Calculated properties

## Nd2Be2SiO7 [P-421m]
r2SCAN meta-GGA results
remark: signs depend on the cell's orientation
piezoelectric strain coefficient (d14): 4.8 pC/N
piezoelectric strain coefficient (d36): 4.0 pC/N

## ZnAlPSe [R3m]
r2SCAN meta-GGA results
remark: signs depend on the cell's orientation
piezoelectric strain coefficient (d15): 1.2 pC/N
piezoelectric strain coefficient (d22): -0.1 pC/N
piezoelectric strain coefficient (d31): 0.0 pC/N
piezoelectric strain coefficient (d33): 0.9 pC/N

## Nb2Ru3Si2 [R3m]
r2SCAN meta-GGA results
remark: signs depend on the cell's orientation
piezoelectric strain coefficient (d15): -5.0 pC/N
piezoelectric strain coefficient (d22): 0.3 pC/N
piezoelectric strain coefficient (d31): -1.2 pC/N
piezoelectric strain coefficient (d33): 3.2 pC/N

## Be2Sn2AsP3 [C2, monoclinic]
r2SCAN meta-GGA results
remark: signs depend on the cell's orientation
piezoelectric strain coefficient (d14): -0.3 pC/N
piezoelectric strain coefficient (d16): 0.6 pC/N
piezoelectric strain coefficient (d21): 0.2 pC/N
piezoelectric strain coefficient (d22): -0.1 pC/N
piezoelectric strain coefficient (d23): -0.6 pC/N
piezoelectric strain coefficient (d25): -0.5 pC/N

## Pb2Se5 [P1]
r2SCAN+rVV10 and r2SCAN results
remark: signs depend on the cell's orientation
piezoelectric strain coefficient (d31): 17.6 pC/N
piezoelectric strain coefficient (d32): 8.0 pC/N
piezoelectric strain coefficient (d33): -6.9 pC/N
piezoelectric strain coefficient (d34): 17.0 pC/N
piezoelectric strain coefficient (d35): 42.8 pC/N
piezoelectric strain coefficient (d36): -5.7 pC/N

## MgCr2O6 [Amm2, orthorhombic]
r2SCAN+U and HSE06 results
remark: signs depend on the cell's orientation
piezoelectric strain coefficient (d15): -7.4 pC/N
piezoelectric strain coefficient (d24): -12.3 pC/N
piezoelectric strain coefficient (d31): 0.0 pC/N
piezoelectric strain coefficient (d32): -3.4 pC/N
piezoelectric strain coefficient (d33): 5.9 pC/N

## Ag3Sn2Ge3P6 [I-43m, cubic]
r2SCAN meta-GGA results
remark: signs depend on the cell's orientation
piezoelectric strain coefficient (d14): -0.1 pC/N

## chalcopyrite In0.5Ga0.5P
r2SCAN meta-GGA results
remark: signs depend on the cell's orientation
piezoelectric strain coefficient (d14): -0.8 pC/N
piezoelectric strain coefficient (d36): -0.9 pC/N

## 4H-stannic sulfide [P6_3mc, hexagonal]
r2SCAN+rVV10 and r2SCAN results
remark: signs depend on the cell's orientation
piezoelectric strain coefficient (d15): 6.0 pC/N
piezoelectric strain coefficient (d31): -0.1 pC/N
piezoelectric strain coefficient (d33): 0.9 pC/N

## V2Fe3Ge2 [R3m, rhombohedral]
r2SCAN meta-GGA results
remark: signs depend on the cell's orientation
piezoelectric strain coefficient (d15): 7.4 pC/N
piezoelectric strain coefficient (d22): 8.1 pC/N
piezoelectric strain coefficient (d31): 2.5 pC/N
piezoelectric strain coefficient (d33): -4.7 pC/N

## ordered Ga0.25Al0.75N [Pmn2_1, orthorhombic]
r2SCAN meta-GGA results
remark: signs depend on the cell's orientation
piezoelectric strain coefficient (d15): -2.8 pC/N
piezoelectric strain coefficient (d24): -2.8 pC/N
piezoelectric strain coefficient (d31): -1.8 pC/N
piezoelectric strain coefficient (d32): -1.8 pC/N
piezoelectric strain coefficient (d33): 4.0 pC/N

## InCrVF6 [P312]
r2SCAN+U and HSE06 results
remark: signs depend on the cell's orientation
piezoelectric strain coefficient (d14): 0.3 pC/N
piezoelectric strain coefficient (d22): -3.1 pC/N

## Li2VO(SO4)2 [I4cm]
r2SCAN+U and HSE06 results
remark: signs depend on the cell's orientation
piezoelectric strain coefficient (d15): 17.2 pC/N
piezoelectric strain coefficient (d31): -0.6 pC/N
piezoelectric strain coefficient (d33): 2.2 pC/N

## Cu2InAlSe2S2 [P1, triclinic]
r2SCAN meta-GGA results
remark: signs depend on the cell's orientation
piezoelectric strain coefficient (d11): 0.3 pC/N
piezoelectric strain coefficient (d12): 0.3 pC/N
piezoelectric strain coefficient (d13): 0.2 pC/N
piezoelectric strain coefficient (d14): -3.7 pC/N
piezoelectric strain coefficient (d15): -0.2 pC/N
piezoelectric strain coefficient (d16): -1.4 pC/N

## SrCaMgSbAs [Cmc21]
r2SCAN+rVV10 and r2SCAN results
remark: signs depend on the cell's orientation
piezoelectric strain coefficient (d15): 4.0 pC/N
piezoelectric strain coefficient (d24): 8.1 pC/N
piezoelectric strain coefficient (d31): -2.5 pC/N
piezoelectric strain coefficient (d32): 4.4 pC/N
piezoelectric strain coefficient (d33): -1.1 pC/N

## ZnFeSn2O6 [P1, triclinic]
r2SCAN+U and HSE06 results
remark: signs depend on the cell's orientation
piezoelectric strain coefficient (d11): 0.6 pC/N
piezoelectric strain coefficient (d12): -0.8 pC/N
piezoelectric strain coefficient (d13): -1.4 pC/N
piezoelectric strain coefficient (d14): -3.6 pC/N
piezoelectric strain coefficient (d15): -9.4 pC/N
piezoelectric strain coefficient (d16): -2.0 pC/N